* SrZnAg [P-6m2]: DFT (PBEsol) basal-plane resistivity scaling figure of merit (ρ_0λ) 11.47 10⁻¹⁶ Ω m²
* W2Ru5Cu [Amm2]: PET-OMAD-S (machine-learned potential) formation energy from the elements 0.0 eV atom⁻¹
* Lu4S4TeSe [C2/m]: MGGAC harmonic average of the effective mass of holes over crystal directions 0.773 mₑ
* HgSc4As4Se [R3m]: PET-OMAD-S+D3(BJ) (machine-learned potential) cell volume per atom 27 Å³/atom